Relaxed structures from a DFT study of the reaction RuO4* → RuO3* + O* on Ru(10-15) precovered with 8.9 CO per nm²

They can include metastable forms and reference structures, such as a clean host or a free molecule. Learned potentials proposed many of the starting structures, and made any amorphous part.

A slab (C12O12Ru80), relaxed in rev-vdW-DF2 with the first 40 atoms held:
104
Lattice="12.5651 0 0 -1.1695 10.7792 0 0 0 22.5" pbc="T T F"
Ru 6.883 0.747 6
Ru 6.591 3.442 6
Ru 6.299 6.136 6
Ru 6.006 8.831 6
Ru 0.308 0.034 6.134
Ru 0.016 2.728 6.134
Ru -0.276 5.423 6.134
Ru -0.569 8.118 6.134
Ru 4.544 1.856 6.804
Ru 4.252 4.551 6.804
Ru 3.96 7.246 6.804
Ru 3.667 9.941 6.804
Ru 10.535 1.143 6.937
Ru 10.242 3.838 6.937
Ru 9.95 6.533 6.937
Ru 9.657 9.227 6.937
Ru 2.498 0.271 7.607
Ru 2.205 2.966 7.607
Ru 1.913 5.661 7.607
Ru 1.621 8.355 7.607
Ru 8.196 2.252 7.741
Ru 7.903 4.947 7.741
Ru 7.611 7.642 7.741
Ru 7.318 10.337 7.741
Ru 0.159 1.381 8.411
Ru -0.134 4.075 8.411
Ru -0.426 6.77 8.411
Ru -0.718 9.465 8.411
Ru 6.149 0.667 8.544
Ru 5.857 3.362 8.544
Ru 5.564 6.057 8.544
Ru 5.272 8.752 8.544
Ru 10.385 2.49 9.214
Ru 10.092 5.185 9.214
Ru 9.8 7.88 9.214
Ru 9.508 10.574 9.214
Ru 3.81 1.777 9.348
Ru 3.518 4.471 9.348
Ru 3.225 7.166 9.348
Ru 2.933 9.861 9.348
Ru 8.344 0.908 9.99
Ru 8.055 3.601 9.988
Ru 7.77 6.297 10.009
Ru 7.465 8.981 10.003
Ru 1.754 0.191 10.139
Ru 1.481 2.891 10.124
Ru 1.19 5.58 10.116
Ru 0.877 8.274 10.13
Ru 6.002 2.005 10.799
Ru 5.694 4.705 10.804
Ru 5.393 7.404 10.798
Ru 5.12 10.1 10.788
Ru 11.969 1.315 10.91
Ru 11.661 3.996 10.914
Ru 11.365 6.689 10.899
Ru 11.083 9.399 10.938
Ru 3.928 0.419 11.624
Ru 9.646 2.421 11.688
Ru 3.629 3.119 11.692
Ru 9.331 5.086 11.739
Ru 3.357 5.817 11.688
Ru 3.052 8.535 11.668
Ru 8.731 10.475 11.693
Ru 8.997 7.799 11.77
Ru 0.998 6.875 12.344
Ru 1.5 1.551 12.359
Ru 0.634 9.616 12.364
Ru 7.643 0.843 12.461
Ru 7.343 3.547 12.456
Ru 1.197 4.219 12.452
Ru 7.013 6.197 12.46
Ru 6.694 8.88 12.456
Ru 11.766 2.674 13.093
Ru 11.478 5.328 13.066
Ru 12.031 0.005 13.214
Ru 11.253 8.002 13.167
Ru 5.395 1.979 13.385
Ru 5.169 4.63 13.372
Ru 4.855 7.327 13.423
Ru 4.532 10.04 13.404
C 3.424 2.058 13.543
C 2.6 6.832 13.486
C 2.583 9.753 13.468
C 10.096 0.432 13.636
C 9.387 7.814 13.903
O 2.504 1.777 14.307
O 1.65 9.696 14.275
O 9.208 0.704 14.413
C 1.331 4.305 14.355
C 6.324 3.274 14.63
O 2.975 6.96 14.642
C 5.744 6.034 14.767
C 5.503 8.914 14.771
C -0.527 7.616 14.872
O 8.749 7.754 14.889
C 0.025 0.041 15.045
C 5.488 0.629 14.954
O 1.432 4.369 15.505
O 6.961 3.372 15.615
O 6.031 8.924 15.816
O 6.16 6.061 15.863
O -0.088 7.419 15.921
O 0.351 0.065 16.147
O 5.385 0.635 16.117
